compound, system, method, remark, result
heavily doped InP (F-43m) with 1.56% substitution of In by B ([B] = 3.1×10²⁰ cm⁻³), "periodically repeated neutral impurity, at the pure host's r2SCAN+rVV10 lattice constants, SOC not included", DFT-r2SCAN, not checked against measurements, "doped-to-undoped conduction band velocity ratio at the filling level for one electron per dopant, corrected for supercell band folding 0.96; spectral weight retained by the unfolded CB at the energy that one electron per dopant would fill it to 91 %; relative B weight in conduction-band states at the one-electron-per-dopant filling level 2.4 %; contribution of the replaced host atom to the conduction band before doping, at the Fermi level for one electron per dopant 0.9 %"
β-Ga₂O₃ (space group C2/m) doped with 6.3×10²⁰ cm⁻³ As substituting for 1.67% of the Ga, "neutral dopant in a periodic supercell, site coordinated by 6 O, undoped r2SCAN lattice parameters, Cs site symmetry, without SOC", TASK on r²SCAN geometries, "not checked against measurements; another form is close in energy, and other methods may prefer it", "doped-to-undoped conduction band velocity ratio at the filling level for one electron per dopant, corrected for supercell band folding 0.96; spectral weight retained by the unfolded CB at the energy that one electron per dopant would fill it to 94 %; relative As weight in conduction-band states at the one-electron-per-dopant filling level 0.8 %; contribution of the replaced host atom to the conduction band before doping, at the Fermi level for one electron per dopant 0.9 %"
SiGe (F-43m) with O on 6.25% of the Ge sites (1.5×10²¹ cm⁻³), "ordered alloy, periodic array of neutral dopants, at the undoped r2SCAN lattice, site symmetry mm2, no spin-orbit coupling", HSE06 on r²SCAN geometries, not checked against measurements; the host is distorted throughout the cell, "unfolded valence-band dispersion velocity relative to the undoped valence band, at the energy where one hole per dopant would be accommodated 0.93; unfolded valence-band spectral weight retained at the filling level for one hole per dopant atom 66 %; O share of the valence band at the Fermi level for one hole per dopant 0.9 %; percentage of valence-band character on the replaced atom in the pristine host at the Fermi energy set by one hole per dopant 3.7 %"
"Zn₂SnO₄ (P₄₁₂₂) with Sb replacing 25% of the Sn atoms, i.e. 3.1×10²¹ Sb atoms per cm³", "regularly spaced neutral dopants, constrained to the pristine r2SCAN cell, no SO coupling", HSE06 on r²SCAN geometries, not checked against measurements, "carrier group velocity at the Fermi surface divided by that of the pristine host band, corrected for the array's zone folding 0.98; band-unfolding weight on the Fermi surface 81 %; Sb contribution to the band at the Fermi level 22 %; band weight on replaced host atom (undoped, at FS) 6.1 %"
α-Ga2O3 (R-3c) with Cl on 2.08% of the O sites (1.3×10²¹ cm⁻³), "periodic array of neutral dopants, at the undoped r2SCAN lattice, no spin-orbit coupling", DFT-r2SCAN, not checked against measurements, "carrier group velocity at the Fermi surface divided by that of the pristine host band, corrected for the array's zone folding 0.99; band-unfolding weight on the Fermi surface 98 %; Cl contribution to the band at the Fermi level 1.0 %; band weight on replaced host atom (undoped, at FS) 1.0 %"
"As-doped ZnSe (F-43m, 6.25% of Se sites substituted, 1.4×10²¹ cm⁻³)", "regularly spaced neutral dopants, constrained to the pristine r2SCAN cell, no SO coupling", HSE06 on r²SCAN geometries, "not checked against measurements; the mass is rough, as the band is strongly mixed", "carrier group velocity at the Fermi surface divided by that of the pristine host band, corrected for the array's zone folding 1.04"
bulk AlN (P63mc) in which sulfur occupies 2.78% of the nitrogen positions (impurity density 1.3×10²¹ cm⁻³), "q = 0 dopants in a periodic supercell, undoped-host r2SCAN lattice parameters, site symmetry Cs, scalar-relativistic", LAK on r²SCAN geometries, not checked against measurements, "doped-to-undoped conduction band velocity ratio at the filling level for one electron per dopant, corrected for supercell band folding 0.93; spectral weight retained by the unfolded CB at the energy that one electron per dopant would fill it to 81 %; relative S weight in conduction-band states at the one-electron-per-dopant filling level 3.1 %; contribution of the replaced host atom to the conduction band before doping, at the Fermi level for one electron per dopant 0.9 %"
"hexagonal wurtzite CdS (P6₃mc) containing 5.5×10²⁰ Ga per cm³ on Cd sites, 2.78% of them", "periodically repeated neutral impurity, at the pure host's r2SCAN+rVV10 lattice constants, SOC not included", DFT-r2SCAN, not checked against measurements, "carrier group velocity at the Fermi surface divided by that of the pristine host band, corrected for the array's zone folding 0.99; band-unfolding weight on the Fermi surface 90 %; Ga contribution to the band at the Fermi level 6.1 %; band weight on replaced host atom (undoped, at FS) 1.3 %"
"Sn-doped AlP (F-43m, 6.25% of Al sites substituted, 1.5×10²¹ cm⁻³)", "regularly spaced neutral dopants, constrained to the pristine r2SCAN cell, no SO coupling", DFT-r2SCAN, not checked against measurements, "carrier group velocity at the Fermi surface divided by that of the pristine host band, corrected for the array's zone folding 0.92; band-unfolding weight on the Fermi surface 89 %; Sn contribution to the band at the Fermi level 15 %; band weight on replaced host atom (undoped, at FS) 3.6 %"
Si₃Ge (P-4m2) doped with oxygen to 7.5×10²⁰ cm⁻³ (6.25% of the germanium sites), "ordered alloy, periodic array of neutral dopants, at the undoped r2SCAN lattice, site symmetry mm2, no spin-orbit coupling", HSE06 on r²SCAN geometries, not checked against measurements, "doped-to-undoped conduction band velocity ratio at the filling level for one electron per dopant, corrected for supercell band folding 0.89; spectral weight retained by the unfolded CB at the energy that one electron per dopant would fill it to 81 %; relative O weight in conduction-band states at the one-electron-per-dopant filling level 1.6 %; contribution of the replaced host atom to the conduction band before doping, at the Fermi level for one electron per dopant 1.7 %"
bulk InN (P63mc) in which selenium occupies 6.25% of the nitrogen positions (impurity density 2.0×10²¹ cm⁻³), "regularly spaced neutral dopants, constrained to the pristine r2SCAN cell, no SO coupling", HSE06 on r²SCAN geometries, not checked against measurements, "carrier group velocity at the Fermi surface divided by that of the pristine host band, corrected for the array's zone folding 1.01; band-unfolding weight on the Fermi surface 89 %; Se contribution to the band at the Fermi level 1.6 %; band weight on replaced host atom (undoped, at FS) 3.8 %"
SnO2 (P42/mnm) with As on 2.08% of the Sn sites (5.7×10²⁰ cm⁻³), "periodic array of neutral dopants, at the undoped r2SCAN lattice, no spin-orbit coupling", DFT-r2SCAN, not checked against measurements, "carrier group velocity at the Fermi surface divided by that of the pristine host band, corrected for the array's zone folding 0.96; band-unfolding weight on the Fermi surface 82 %; As contribution to the band at the Fermi level 7.4 %; band weight on replaced host atom (undoped, at FS) 1.1 %"
bulk ZnO (P63mc) in which rhenium occupies 2.78% of the zinc positions (impurity density 1.2×10²¹ cm⁻³), "neutral-dopant supercell, cell held at the pristine r2SCAN lattice, point symmetry 1 at the site, spin-orbit coupling omitted", HSE06 on r²SCAN geometries, "not checked against measurements; another form is close in energy, and other methods may prefer it", "doped-to-undoped conduction band velocity ratio at the filling level for one electron per dopant, corrected for supercell band folding 0.85; spectral weight retained by the unfolded CB at the energy that one electron per dopant would fill it to 81 %; relative Re weight in conduction-band states at the one-electron-per-dopant filling level 9.4 %; contribution of the replaced host atom to the conduction band before doping, at the Fermi level for one electron per dopant 1.3 %"
"Cl-substituted rutile GeO₂ (P42/mnm) ([Cl] = 7.5×10²⁰ cm⁻³, 1.04% of O sites)", "regularly spaced neutral dopants, constrained to the pristine r2SCAN cell, no SO coupling", DFT-r2SCAN, not checked against measurements, "carrier group velocity at the Fermi surface divided by that of the pristine host band, corrected for the array's zone folding 0.98; band-unfolding weight on the Fermi surface 97 %; Cl contribution to the band at the Fermi level 1.0 %; band weight on replaced host atom (undoped, at FS) 0.5 %"
diamond (Fd-3m structure) in which boron substitutes for 0.781% of the carbon atoms (1.4×10²¹ impurities per cubic centimeter), "regularly spaced neutral dopants, constrained to the pristine r2SCAN cell, no SO coupling", LAK on r²SCAN geometries, not checked against measurements, "carrier group velocity at the Fermi surface divided by that of the pristine host band, corrected for the array's zone folding 0.96; band-unfolding weight on the Fermi surface 89 %; B contribution to the band at the Fermi level 4.0 %; band weight on replaced host atom (undoped, at FS) 0.8 %"
"Al-doped MgZnO₂ (Pmc2₁), 6.25% Al_Mg, 1.3×10²¹ cm⁻³", "neutral dopants arranged periodically in an ordered alloy, fixed undoped r2SCAN cell, without spin-orbit interaction", TASK on r²SCAN geometries, not checked against measurements, "carrier group velocity at the Fermi surface divided by that of the pristine host band, corrected for the array's zone folding 1; band-unfolding weight on the Fermi surface 98 %; Al contribution to the band at the Fermi level 1.0 %; band weight on replaced host atom (undoped, at FS) 0.5 %"